First-principles data

MFM capacitor at V = 0 (film: Pca21 Hf₀.₅Zr₀.₅O₂ (111), both electrodes: Ru (0001)), film of 6 cation layers, cation-ordered alloy, lattice-matched hcp Ru, sharp interfaces and one domain, cubic fluorite as the P = 0 reference, first metal plane of the top electrode made of Pt, P up, toward the top interface
functional: r2SCAN+rVV10
remark: not checked against measurements
out-of-plane polarization in the film's middle as a share of the bulk's: 110 %

α-Al₂O₃, interstitial platinum, total magnetization (μB): 1 for q = +1, 0 for q = 0
functional: r2SCAN
remark: one vibration describes it poorly; such values missed their lab check
Huang Rhys factor (charge +1, from the geometry of charge 0): 63
effective phonon energy (charge +1, along the +1/0 configuration coordinate): 24 meV
Huang Rhys factor (charge 0, from the geometry of charge +1): 70
effective phonon energy (charge 0, along the +1/0 configuration coordinate): 24 meV
emission width at 0 K (electron capture at charge +1): 0.50 eV
emission width at 0 K (hole capture at charge 0): 0.51 eV

amorphous GaZnO_x (Ga/Zn = 1/2), Zn atom (bonded to 4 O at 1.91 to 2.02 Å), quenched, defect-free, sample ID 6
functional: r2SCAN
remark: such values missed their lab check; a learned potential made the glass
quadrupole coupling C_Q of ⁶⁷Zn: 15.6 MHz
field-gradient asymmetry η: 0.68

second transition state in the aqueous cleavage of the Si-C bond of Si(OH)F₂-CH₃ (a low-k organosilicate cluster model) by H₃PO₄, 3 further explicit waters, etchant at 1 mol/L, associative path; at this point: Si-C breaks and 2 H transfers
functional: B3LYP-D4/C-PCM
Si-C distance (bond to the leaving group): 2.024 Å
magnitude of the imaginary frequency: 1224 cm-1

As-substituted ZnTe (F-43m, Te-site dopant fraction 6.25%, dopant concentration 1.1×10²¹ cm⁻³), ordered doping with neutral centers, lattice parameters constrained to undoped r2SCAN+rVV10 values, excluding spin-orbit coupling
functional: LAK on r2SCAN geometries
remark: not checked against measurements
energy of the conduction valley at L relative to the band edge (undoped host): 0.256 eV
change on doping in the energy of the conduction valley at L relative to the band edge: 0.045 eV

an O vacancy near the interface of amorphous ZrO2 on amorphous Al2O3, 2.0 Å into the amorphous ZrO2 from interface 1, at a site bonded to 3 Zr
functional: HISS
remark: one site in one model; the glass itself may hold the carrier; not converged with the cell's size; the same calculation in HSE06 missed its lab check
transition level above valence band of amorphous ZrO2 (0/-1): 5.27 eV
transition level above valence band of amorphous ZrO2 (-1/-2): 5.49 eV

monoclinic HfO₂ (space group No. 14), substitutional rhodium on the hafnium site, charge -2, spin 1/2, about C1 symmetry, nucleus: O with 2 Hf at 1.98 Å and 1 Rh at 2.20 Å, 2.2 Å from the atom with the most spin
functional: r2SCAN on HSE06 geometries
quadrupole coupling eQVzz/h of ¹⁷O: -1.35 MHz
net spin on the atom (in its Voronoi cell): 0.099 electrons

Al₃Hf (space group No. 139), free-standing (112) nanofilm (thickness 0.94 nm), TiAl3-type structure, 4 atomic layers, 300 K, conduction along [11-1]
functional: r2SCAN
remark: not checked against measurements
ballistic conductance per width: 4.94 G₀/nm
ballistic conductance per cross-sectional area: 0.408 ×10¹⁵ S/m²
ratio to the bulk's ballistic conductance per area: 0.841
ratio to the bulk's conductivity (at the same constant relaxation time): 0.499

AlP (F-43m) with Ge replacing 1.56% of the Al atoms (3.8×10²⁰ cm⁻³), periodically doped with neutral impurities, r2SCAN cell parameters from before doping
functional: r2SCAN
remark: not checked against measurements
mean linear lattice strain if the cell were freed: -0.016 %
linear lattice strain per dopant density: -0.41 Å³
calculated change in the band gap from the dopants' lattice strain alone: -0.001 eV

dissociation of adsorbed SiCl₄ into adsorbed SiCl₃ and Cl on the Ta-covered, Si-terminated TaSi₂(10-12) surface (17.7 Ta nm⁻²), supercell area of 1.53 nm²
functional: harmonic transition-state theory on optB88-vdW//rev-vdW-DF2
remark: the same calculation in rev-vdW-DF2 missed its lab check on clean surfaces' barriers; the surface itself rearranges; an adsorbed state may be short-lived; it may split as it lands; the layer has a lower arrangement that the search missed; the path may rise further; only an estimate, as no saddle converged; may be too fast, as any rise to the separated fragments isn't counted; further bonds break past the saddle
log10 of the forward rate constant in s⁻¹ (200 °C): 12.4
log10 of the forward rate constant in s⁻¹ (300 °C): 12.5
log10 of the forward rate constant in s⁻¹ (400 °C): 12.6

wurtzite GaN (space group P63mc), As on N's site next to Mn on Ga's site, charge +1, spin 3/2, about Cs symmetry, nucleus: Ga with 4 N at 1.94 to 1.98 Å, 3.29 Å from the atom with the most spin, mean of 2 alike
functional: DD-PBE0 on HSE06 geometries
quadrupole coupling eQVzz/h of ⁶⁹Ga: 9.37 MHz
net spin on the atom (in its Voronoi cell): 0.010 electrons

reaction Ti(C2H5)CpCl2* → TiCpCl2* + C2H5* on Al-terminated Al3Ti(110)
functional: r2SCAN+rVV10//rev-vdW-DF2
remark: the same calculation in rev-vdW-DF2 missed its lab check; a bond is so stretched that an adsorbate may be little more than its pieces; may include the slab's own magnetism; no saddle was found on the path
energy of the proposed path's top above the adsorbed reactant: 0.39 eV

wurtzite ZnO, interstitial carbon, defect charge +1, spin moment 1 μ_B, n_def = 1×10²⁰ cm⁻³, scattering by free carriers excluded, direction-averaged
functional: HSE06 (partly with r2SCAN force constants) + T-matrix and Boltzmann transport
remark: the same calculation in r2SCAN missed its lab check on dopants that give free carriers; the defect's scattering is probably a little low; leaves out scattering by the defect's spin or reorientation; from a small supercell, whose images affect the defect strongly; rough, as an atom is too loosely held to be harmonic
lattice thermal conductivity at 200 K: 52.0 W/(m K)
lattice thermal conductivity at 400 K: 26.3 W/(m K)
lattice thermal conductivity at 600 K: 17.3 W/(m K)

gas-phase DEA channel TiCl₄(NH₃) + e⁻ → TiCl₄⁻ + NH₃
functional: CCSD(T)//ωB97X-D3(BJ)
remark: not checked against measurements; some of this molecule's thresholds have a large triples correction
thermochemical threshold energy at 0 K: -2.07 eV

amorphous In-Ga-Zn oxide (In:Ga:Zn = 1:4:1), Ga atom (bonded to 4 O; 3.95 Å from the defect) at an O vacancy holding one H (charge +1; as H on metal; the missing O was bonded to 2 Ga and 1 Zn; nearest metals Ga at 1.7 Å, Ga at 2.2 Å, Zn at 2.7 Å, Ga at 2.9 Å and Ga at 3.5 Å)
functional: r2SCAN
remark: not checked against measurements; a learned potential made the glass; without the cell's charged background, about 0.2 eV higher per unit of positive charge; with the core hole its sign may differ
initial-state Ga 1s binding-energy shift (relative to its element's mean in the defect-free film): 0.20 eV
initial-state Ga 1s binding-energy shift (relative to the same atom without the defect): 0.01 eV

Si-I, substitutional zinc impurity next to interstitial chromium, charge -1, spin 5/2, about C3v symmetry, nucleus: Si with 4 Si at 2.32 to 2.36 Å, 4.83 Å from the atom with the most spin, mean of 3 alike
functional: PBEsol on HSE06 geometries
remark: the isotropic part lacks core polarization
isotropic ²⁹Si hyperfine coupling a: -9.73 MHz
axial ²⁹Si hyperfine coupling b (A∥ = a + 2b): -0.67 MHz

O diffusion along the coherent interface of Cu(111) with two sheets of h-BN, 1:1 lattice match, 0° rotation, strains of 0.7% and 0.7% in BN
functional: rev-vdW-DF2
remark: the same calculation in r2SCAN missed its lab check; an idealized interface
activation energy including any defect formation (along [-101]): 0.60 eV
activation energy including any defect formation (along [1-21]): 0.60 eV
activation energy in the easiest direction minus the bulk's: 0.09 eV
activation energy in the easiest direction minus the bulk's, plus the segregation energy: -1.75 eV

monoclinic Ga₂O₃, substitutional iridium on the gallium site, Ga site with O coordination number 6 and average bond distance 2.00 Å, supercell moment 1 μB for charge +1, 0 μB for charge 0
functional: DD-r2SCAN
remark: the host also self-traps holes; such barriers missed their lab check, and real ones can be far lower
Marcus capture barrier (hole capture at charge 0): 1.34 eV

carbon diffusion along the Σ5 (210)[001] symmetric tilt grain boundary in fcc gold
functional: r2SCAN
remark: this method missed its lab check
activation energy including any defect formation (along [001]): 0.37 eV
activation energy including any defect formation (along [1-20]): 0.42 eV
activation energy in the easiest direction minus the bulk's: -0.16 eV
activation energy in the easiest direction minus the bulk's, plus the segregation energy: -0.84 eV

displacement of 2 H₂O from [Cd(C₂H₇NO)(H₂O)₄]²⁺(aq) by C₂H₇NO(aq) to form [Cd(C₂H₇NO)₂(H₂O)₂]²⁺(aq), ligand, in any protonation state: ethanolamine
functional: LC-ωPBE-D3(BJ)/SMD//B3LYP-D4 with no outer waters
remark: the same calculation in ωB97M-V/SMD missed its lab check; the method's mean absolute error on like measurements is 10.4 log units
log10 of the binding constant at 25 °C: 7.0

NbN (space group No. 225), uniaxial deformation normal to the (110) planes, Poisson effect suppressed
functional: RPBE
remark: in r2SCAN the structure is unstable, or nearly so, even before it's strained
true tensile stress (at 1.2% tensile strain): 5.06 GPa
true tensile stress (at 3% tensile strain): 11.9 GPa
true tensile stress (at 6% tensile strain): 20.9 GPa
true tensile stress (at 9% tensile strain): 27.4 GPa
true tensile stress (at 12% tensile strain): 31.2 GPa
true tensile stress (at 15% tensile strain): 33.3 GPa

initially bare Ir(100), after adsorbing 13.6 Cl per nm², reaction Cl(g) → Cl(surface), 1.18 nm² cell
functional: RPBE//r2SCAN+rVV10
remark: r2SCAN+rVV10 missed its lab check; a rebuilt layer, which a real surface needn't reach
mean reaction energy (from zero up to this coverage): -2.21 eV

the C11b MoSi2(110) / 7 atomic planes of N-terminated rock-salt TaN(111) / C11b MoSi2(110) junction, listed from the bottom up, matched at 3:7:3 surface cells, strained by up to 3.3%, each crystal's close-packed rows turned from the last one's by 19° then 19°
functional: r2SCAN + Landauer transport
remark: this method missed its lab check on sharp joins of pure metals; an idealized interface; sensitive to the Fermi level; a layer is distorted or partly rebuilt; sensitive to the cell, as the crystal has few channels; tunneling, so only an order of magnitude
specific resistance: 954 fΩ m²
mean electron reflection probability: 99.1 %
Landauer conductance per area: 0.001038 ×10¹⁵ S/m²

amorphous InGaZnO4 with 6.9 OH per nm², band of the bend of OH bonded to Ga and In (the 2nd highest in wavenumber of 3 such; one mode per cell) at the reacting site after the step O-H* + AlMe3 → O-AlMe2* + CH4, 1.2 nm² cell
functional: r2SCAN+rVV10
remark: not checked against measurements; one small patch, and a learned potential made the glass; the product may have lower forms
infrared intensity (per cell, field normal to the surface): 29 km/mol